Calculations on a surface Ru atom (bonded to 9 Ru, and to N of the adsorbate; 1.2 Å below the adsorbate-free surface's top heavy atom) beside intact adsorbed NH2 on Ru(0001) with one hcp-bound O atom per four top-layer Ru atoms (2×2 periodicity) (0.99 nm⁻² coverage) with r2SCAN+rVV10 yield a shortest Ru–Ru bond length of 2.57 Å, an upper end of the Ru–Ru bond-length range of 2.74 Å and a surface–adsorbate Ru–N bond length of 2.07 Å.